Computed values

## monoclinic β-Ga₂O₃ (C2/m) with 4.17% of the Ga atoms replaced by Ta (1.6×10²¹ cm⁻³), ordered array of neutral impurities, 6 nearest-neighbor O, pure host's r2SCAN lattice, local symmetry Cs, spin-orbit coupling neglected
TASK on r2SCAN geometries results
remark: not checked against measurements; dopant states pin the Fermi level, so the carrier count is an estimate
dopant scattering potential for electrons (rms matrix element times cell volume, between states 0.67 Å⁻¹ apart and 1.21 eV from the band edge): 26 eV Å³